Calculated properties

* fivefold-coordinated site on GaF$_3$(01$\bar{1}$2), ligand transfer F* + AlCl(CH3)2 → Cl* + AlF(CH3)2, which hands Cl to a top Ga atom (originally bonded to 5 F; already with 2 Cl in place of as many F), 2.01 nm² slab cell: r2SCAN+rVV10 ZPVE correction to the adsorption energy before reaction 0.07 eV